Calculated properties

crystal & symmetry & system & theory & remark & result & experiment \\
\hline
Pd$_{2}$P & P31m & neutral missing phosphorus atom (site 2 of 2), 27-atom supercell & PBEsol & - & average displacement of first-nearest-neighbor atoms away from the defect site 0.027 angstrom; largest host-atom relaxation distance 0.352 angstrom & - \\
Ba3Sr2In4 & P-3m1 & Na substituting for Sr, 1 in 8 & r2SCAN & - & unit cell dimension a 5.948 angstrom; c lattice constant 11.11 angstrom; average of the 14 shortest interatomic distances from the doping site 3.868 angstrom; relative change in mean atomic volume -0.627 % & - \\
Nb$_{5}$Au (100) surface & Cmmm & 6.9-Å-thick slab & SevenNet-l3i5 (machine-learned potential) & - & E$_{surf}$ 1.58 J/m2 & - \\
Ba2Mg2Ga & C2/c & - & SevenNet-0 (machine-learned potential) & - & G$_{H}$ 8.82 GPa; aggregate Young's modulus Y (VRH) 23.51 GPa; Voigt-Reuss-Hill Poisson ratio ν$_{VRH}$ 0.332; polycrystalline P-wave velocity 3.083 km/s; polycrystalline transverse sound velocity 1.545 km/s; θ$_{D}$ from elastic constants 157.3 K & - \\
MnNi3 & I4/mmm & (100) surface, 7.0 Å film & HSE06 & - & DOS within ~0.2 eV of E$_{F}$ 0.230 states/eV per atom; spin polarization near the Fermi level -12.66 %; maximum site-projected spin moment 4.191 μB & - \\
Zn$_{3}$AsPO$_{8}$ & P1 & - & PBEsol+U & - & m$_{h}$* (harmonic average over directions) 2.562 m_0; G$_{H}$ 37.88 GPa; aggregate Young's modulus Y (VRH) 98.85 GPa; maximum zone-centre vibrational frequency of the computational cell 1079 1/cm; alloy formation enthalpy from the P$\bar{1}$ parent compounds Zn$_{3}$P$_{2}$O$_{8}$ and Zn$_{3}$As$_{2}$O$_{8}$ -3.435 meV/atom; Voigt-Reuss-Hill Poisson ratio ν$_{VRH}$ 0.305 & - \\
Ba$_{3}$Au$_{4}$Al$_{4}$ & I$\bar{4}$2m & europium replacing barium, 1/9 substitution & HSE06 & - & DOS within ~0.4 eV of E$_{F}$ 0.538 states/eV per atom; spin polarization near the Fermi level -6.29 %; total magnetization of the cell 11.07 μB; maximum site-projected spin moment 7.090 μB & - \\
ordered Mg$_{0.5}$Cd$_{0.25}$Hg$_{0.25}$Se & I$\bar{4}$2m & bismuth replacing selenium, 1/16 substitution & r2SCAN & doubtful & energy of substitution 2.98 eV & - \\
Sc3Ir2Co & P-3m1 & Zr substituting for Sc (next to 1 Co and 7 Ir), 5.56% Zr & PBEsol & doubtful & total magnetization of the cell 2.394 μB & - \\
Ni$_{2}$Cu$_{2}$Al$_{2}$In & Amm2 & - & PET-OMat-S (machine-learned potential) & - & ΔE$_{f}$ -0.23 eV atom⁻¹ & - \\
ordered In$_{0.25}$Ga$_{0.75}$P$_{0.75}$As$_{0.25}$ & Amm2 & boron replacing gallium (next to 1 As and 3 P), 1/12 substitution & DD-r2SCANH & - & calculated largest energy gap near the Fermi level 1.661 eV; calculated electronic gap between occupied and empty levels 1.661 eV & - \\
ordered Mg$_{0.375}$Cd$_{0.25}$Zn$_{0.375}$O & Cm & neutral missing magnesium atom (site 1 of 3), 32-atom supercell & HSE06 & - & calculated largest energy gap near the Fermi level 1.190 eV; calculated electronic gap between occupied and empty levels 0.187 eV; total magnetization of the cell 2 μB; maximum site-projected spin moment 0.490 μB & - \\
Fe$_{4}$Co$_{5}$ & I4/mmm & - & r2SCAN+rVV10 & - & total magnetic moment per atom 2.29 μ_B/atom & - \\
ordered Mg$_{0.5}$Cd$_{0.25}$Zn$_{0.25}$O (010) surface & Cm & 6.7-Å-thick slab & PBEsol & - & E$_{surf}$ 1.10 J/m2 & - \\
Hf$_{4}$NbW$_{3}$C$_{6}$ & P1 & - & r2SCAN & - & volume per atom 12.8 Å³ per atom & - \\
CoSb2-type iridium pernitride & - & erbium replacing iridium, 1/12 substitution & PBEsol & - & calculated electronic gap between occupied and empty levels 0.054 eV & - \\
NbMoCr$_{2}$C$_{2}$ (110) surface & P4mm & 8.6-Å-thick slab & r2SCAN & - & DOS within ~0.2 eV of E$_{F}$ 0.672 states/eV per atom & - \\
Zr$_{2}$AlC & R$\bar{3}$m & neutral missing aluminum atom, 28 atoms per supercell, pure elements as reference & r2SCAN & - & defect formation energy 2.00 eV & - \\
Rh2O3(II)-type gallia & - & - & HISS & - & calculated minimum direct energy gap 5.623 eV & Ga2O3 (β, C2/m): smallest direct gap = 4.9 eV (ARPES) \\
ordered Mg$_{0.5}$Cd$_{0.5}$S (010) surface & Pmmn & 7.9-Å-thick slab & SCAN+rVV10 & doubtful: it includes the strain energy of another functional's geometry & E$_{surf}$ 0.58 J/m2 & - \\
CoCu (100) surface & P4/nmm & 5.4-Å-thick slab & PBEsol & - & DOS within ~0.2 eV of E$_{F}$ 1.009 states/eV per atom; spin polarization near the Fermi level -63.98 %; maximum site-projected spin moment 1.766 μB & - \\
CaY3 & P63/mmc & Hf substituting for Ca, 1 in 6 & r2SCAN & - & energy of substitution -0.16 eV & - \\
CaCdC4N4S4 & C2 & - & r2SCAN & - & bulk modulus B 15 GPa & - \\
Hf$_{3}$NbMn$_{8}$ & P3m1 & molybdenum replacing hafnium (next to 1 Hf, 12 Mn and 3 Nb), 1/9 substitution & r2SCAN & doubtful & DOS within ~0.4 eV of E$_{F}$ 0.843 states/eV per atom; spin polarization near the Fermi level 3.25 %; total magnetization of the cell 26.28 μB; maximum site-projected spin moment 3.093 μB & - \\
Ir$_{2}$Rh (100) surface & I4/mmm & 6.7-Å-thick slab & EV93 & - & DOS within ~0.2 eV of E$_{F}$ 1.613 states/eV per atom & - \\
Ca4N2BrI & R-3m & Cl substituting for Br, 1 in 4 & r2SCANh & - & calculated largest energy gap near the Fermi level 3.391 eV; calculated electronic gap between occupied and empty levels 3.391 eV & - \\
rhombohedral lanthanum aluminum oxide & R$\bar{3}$c & hafnium replacing aluminum, 1/8 substitution & HSE06 & - & calculated largest energy gap near the Fermi level 5.290 eV; calculated electronic gap between occupied and empty levels 0.000 eV & undoped LaAlO3 (perovskite, R-3c): band gap = 5.6 eV \\
A15 Nb$_{3}$Pt & Pm$\bar{3}$n & calcium replacing platinum, 1/8 substitution & HSE06 & - & DOS within ~0.4 eV of E$_{F}$ 0.756 states/eV per atom & - \\
cobalt(II) pyrophosphate (Co$_{2}$P$_{2}$O$_{7}$) & P2$_{1}$/c & (010) slab, 9.7-Å-thick slab & r2SCAN & not the ground state & E$_{surf}$ 0.68 J/m2 & - \\
Nb2Ni9Cu & P4/mmm & Co substituting for Cu, 1 in 4 & r2SCAN & - & energy of substitution 0.18 eV & - \\
ordered In$_{0.5}$Al$_{0.5}$P$_{0.75}$As$_{0.25}$ (11$\bar{2}$0) surface & P3m1 & 10.1-Å-thick slab & HSE06 & - & calculated minimum direct energy gap 2.397 eV & - \\
Ti$_{8}$PbO$_{9}$ & R3m & dopant pair: middle & GFN1-xTB (tight binding) & - & DOS within ~0.4 eV of E$_{F}$ 1.741 states/eV per atom & - \\